With transition-state theory on optB88-vdW//r2SCAN+rVV10, we obtain for the reaction Mo(CO)6 → Mo(CO)5* + CO at a full inhibitor layer of acetic acid (bound by AcOH + OH* → C2H3O2* + H2O; 3.4 per nm²), less one molecule per cell, on amorphous SiO2 with 4.1 OH/nm² (1.45 nm² cell, gas at 10 Pa) (remark: not checked against measurements; one patch of a glass that a learned potential made; the slab has a lower form; with estimated vibrations) a log10 of net reaction events per site per second at 150 °C, disregarding competing reactions of -6.3, a log10 of net reaction events per site per second at 250 °C, disregarding competing reactions of -5.0 and a log10 of net reaction events per site per second at 350 °C, disregarding competing reactions of -4.1.